Relaxed structures from a DFT study of the gas-phase reaction MoCl5 + Si(OH)(NH2)3 → Mo(OSi(NH2)3)Cl4 + HCl; second reactant: a molecular model of a silanol on nitride, surface modeled: silicon nitride

They can include metastable forms and fragments. Learned potentials proposed many of the starting structures.

The reactants' complex (5 Cl, 7 H, 1 Mo, 3 N, 1 O and 1 Si atoms, doublet), relaxed in ωB97X-D3(BJ):
18
pbc="F F F"
Mo -0.801 1.792 -1.486
Cl -1.731 3.137 0.131
Cl -2.75 0.569 -1.475
Cl 0.167 0.005 -2.538
Cl 1.275 2.65 -1.073
Cl -1.242 3.065 -3.214
N -0.708 -2.006 0.044
H -0.381 -2.887 -0.321
H -1.539 -1.683 -0.428
Si 0.381 -0.886 0.692
N 0.431 -0.941 2.39
H 1.16 -0.544 2.959
H -0.207 -1.523 2.907
N 1.966 -0.928 0.1
H 2.197 -0.616 -0.829
H 2.758 -0.946 0.72
O -0.37 0.616 0.317
H -0.607 1.125 1.104

A free molecule (4 Cl, 6 H, 1 Mo, 3 N, 1 O and 1 Si atoms, doublet), relaxed in ωB97X-D3(BJ):
16
pbc="F F F"
Mo -0.599 1.601 -0.861
Cl 1.666 1.953 -1.357
Cl -0.517 3.398 0.544
Cl -2.77 1.17 -0.11
Cl -1.303 2.589 -2.745
N 0.161 0.566 1.033
H 1.024 0.995 1.345
H -0.541 0.634 1.762
Si 0.222 -0.936 0.103
N -0.855 -2.151 0.527
H -0.654 -2.867 1.205
H -1.831 -2.087 0.282
N 1.812 -1.485 0.031
H 2.562 -0.826 -0.126
H 2.016 -2.384 -0.379
O -0.394 -0.171 -1.254
